First-principles data

compound & space group & case & lab value & functional & result \\
\hline
NiCoFeMn & Pmmn, #59 & 1 + 1 superlattice & NiCoFeMn (fcc, Fm-3m): saturation moment per atom = 0.19 μB (as-cast, not at 0 K) & WC & magnetic moment per atom 1.9 μB/atom \\
Ga2Al2SbAs3 & P3m1, #156 & 4 + 4 superlattice & - & DFT (r2SCAN) & cell volume per atom 24 Å³/atom \\
PtMnTeSe & Pma2, #28 & 2 + 2 superlattice & - & DFT-PBEsol & cell volume per atom 19 Å³/atom \\
gallium selenide (GaSe) & - & free-standing 2D crystal, two layers, parallel, Se over Ga & - & DFT (LDA) & electron affinity 4.1 eV \\
Zn2HgCdS2Se2 & P3m1, #156 & 3 + 3 superlattice & - & SCAN & average electron effective mass 0.11 m_e \\
ZrHfS2Te2 & Pm, #6 & - & - & PBE+D3(BJ) & crystallographic density Dx 6.235 g/cm^3; average nearest-neighbour interatomic distance 2.646 Å; cell parameter a 6.475 Å; b-axis lattice constant 3.751 Å; length of lattice vector c 6.485 Å; lattice angle β of the conventional cell 95.06 degrees \\
Cd4S2TeSe & P-4m2, #115 & 1 + 1 superlattice & - & Stillinger-Weber (force field) & K0 53 GPa \\
BiMg2Li2As & P2_1/m, #11 & 2 + 2 superlattice & - & DFT-PBEsol & crystallographic density Dx 4.821 g/cm^3; average nearest-neighbour interatomic distance 2.714 Å; cell parameter a 7.064 Å; b-axis lattice constant 4.037 Å; length of lattice vector c 8.369 Å; lattice angle β of the conventional cell 90.72 degrees \\